tetragonal Al2MoO6 (aluminum molybdenum oxide) [P42/mnm, #136]
functional: r²SCANh
calculated band gap: 2.07 eV

triclinic CaGe7P10 [P1, #1]
functional: r2SCAN
calculated band gap: 1.06 eV